Computed values

compound  space group  system  method  remark  result
ordered Sc0.5Al0.5N  P4/mmm, #123  -  DFT (PBE)  -  arithmetic mean of the Voigt and Reuss shear moduli 167.3 GPa; E_Hill 397.4 GPa; Poisson's ratio (Hill) 0.188; longitudinal wave speed cL in a polycrystal 10.33 km/s; polycrystalline transverse sound velocity 6.405 km/s; Debye characteristic temperature from elastic data 970.3 K
Ru3Ir  Imm2  (100) surface, 8.1 Å film  DFT (PBE)  doubtful: it includes the strain energy of another functional's geometry  surface energy 3.48 J m-2
NbScPTe2  R3m, #160  2D sheet, 3-layer slab  PBE+D3(BJ)  -  energy of cleavage 0.63 J m-2
NbTa2Ge6(001) surface  C222, #21  film thickness 6.8 Å  r²SCAN+SOC  doubtful: it includes the strain energy of another functional's geometry  surface energy 1.96 J m-2